Within PBEsol on r2SCAN geometries, one impact of a neutral 50 eV Ar atom on Si(100)-(2×1):H with one H per dimer Si atom (incident at 75° from the normal, on a line that passes 1.61 Å from H 1.4 Å above the top and 0.75 Å from H 1.4 Å above the top, slab at 0 K) (remark: not checked against measurements; one trajectory, not a mean) is found to have a lasting energy change (of the relaxed slab and whatever left it, at rest, over the untouched slab and the free projectile) of 2.54 eV.